According to r²SCAN on HSE06 geometries, a titanium–nitrogen defect pair (Ti_Hf–Nᵢ) in monoclinic HfO₂ (charge 0, spin 1/2, about C1 symmetry, nucleus: Ti with 7 O at 1.94 to 2.54 Å and 1 N at 2.04 Å, part of the defect, 2.04 Å from the atom with the most spin) (remark: transition-metal guests' couplings missed their lab check; this charge is never the stable one; the orbital term is left out, and may be large; in a test radical the isotropic part was over 25% off the all-electron value) has an A_dip(⁴⁷Ti) (A∥ = A_iso + 2A_dip) of -0.41 MHz.
According to hybrid DFT (HSE06), a lanthanum–titanium defect pair (La_Zr–Ti_Hf) in hafnium zirconium oxide HfZrO₄ [Pc] (polar orthorhombic phase, Hf and Zr in alternate (001) planes, charge -2, spin 1/2, about C1 symmetry, nucleus: Ti with 7 O at 1.92 to 2.48 Å, part of the defect and with the most spin) (remark: transition-metal guests' couplings missed their lab check; the orbital term is left out, and may be large) has an A_dip(⁴⁷Ti) (A∥ = A_iso + 2A_dip) of 16.6 MHz.
At the PBEsol on HSE06 geometries level, a rhenium dopant on a titanium site in rutile (TiO₂) (charge 0, spin 3/2, about D2h symmetry, nucleus: Ti with 6 O at 1.92 to 2.00 Å, 2.99 Å from the atom with the most spin, mean of 2 alike) (remark: hardly checked against measurements for such a metal; the orbital term is left out, and may be large) shows an A_dip(⁴⁷Ti) (A∥ = A_iso + 2A_dip) of -0.01 MHz.
According to DD-PBE0 on HSE06 geometries, a titanium dopant on a boron site in zincblende BN (charge -1, spin 1, about Td symmetry, nucleus: Ti with 4 N at 1.89 Å, part of the defect and with the most spin) (remark: transition-metal guests' couplings missed their lab check; the orbital term is left out, and may be large) has an A_dip(⁴⁷Ti) (A∥ = A_iso + 2A_dip) of 0.00 MHz.
At the hybrid DFT (HSE06) level, Hf on Al's site next to Ti on Al's site in wurtzite AlN [P63mc] (charge 0, spin 1, about C1 symmetry, nucleus: Ti with 4 N at 1.99 to 2.11 Å, part of the defect and with the most spin) (remark: transition-metal guests' couplings missed their lab check; the orbital term is left out, and may be large) shows an A_dip(⁴⁷Ti) (A∥ = A_iso + 2A_dip) of -7.56 MHz.